Calculated properties

crystal & case & functional & shortest H–Ir bond length between adsorbate and surface [Å] & shortest N–Ir bond length between adsorbate and surface [Å] & longest intra-adsorbate C-C bond length [Å] & C–H bond distance in the adsorbate [Å] & C–N bond distance in the adsorbate [Å] \\
\hline
(CH3)3CNH2 adsorbed on Ir(111) already carrying 11.6 F adatoms per square nanometre & supercell area of 1.03 nm² & rev-vdW-DF2 & 1.94 & 2.13 & 1.54 & 1.15 & 1.52 \\